Computed values

Q: What does DFT-r2SCAN give for Ga2MgSeS2Te (P1, No. 1)?
A: The effective mass of electrons is 0.25 m_0.

Q: What does HSEsol give for PbCdAg2Te4 (I-42m, No. 121)?
A: The computed band gap is 0.00 eV.

Task: estimate the DFT-PBEsol result for Pt2RbKCs2C4 (Cm, No. 8) (remark: doubtful).
Answer: orientationally averaged effective hole mass (harmonic average) 0.351 m_0

Q: What does DFT (LDA) give for WOCl4 (I4) (+1% biaxial strain in the (001) plane, other dimensions held)?
A: The computed smallest valence-to-conduction band gap at the same k-point is 1.935 eV.

Task: estimate the PET-OMAD-S (machine-learned potential) result for Sc2S2Te (Immm).
Answer: lowest Γ-point phonon frequency excluding acoustic modes (imaginary reported as negative) 48.11 cm⁻¹

Q: What does GAM give for MAX-phase GaNb2C (+1.6% (10-10) biaxial strain)?
A: The DOS near E_F (about ±0.2 eV) is 0.412 states/eV per atom, the strain energy per atom is 7.500 meV per atom and the ⟨σ_∥⟩ (tension positive) is 5.474 GPa.

Task: estimate the DFT-HSE06 result for NiCuTe (F-43m).
Answer: computed band gap 0.00 eV

Task: estimate the HSE12 result for Cu2BaO3 (Cmmm, No. 65).
Answer: cell volume per atom 14.9 A^3/atom